Calculated properties

WGe2Ru (Fm-3m, no. 225) by GGA-PBEsol (remark: without LO-TO splitting) -> highest optical phonon frequency at Γ 211 1/cm